Computed values

At the r²SCAN level, Sn2Ag3Ni3 (space group P4mm) ((001) biaxial strain, ε = -1.2%) shows a N(E) within ~0.2 eV of EF of 0.549 states/eV per atom and a mean in-plane normal stress in the tension-positive convention of -0.151 GPa.
According to HISS+SOC, Pt2YB2 (space group Fddd) has a N(E) within ~0.2 eV of EF of 0.308 states/eV per atom.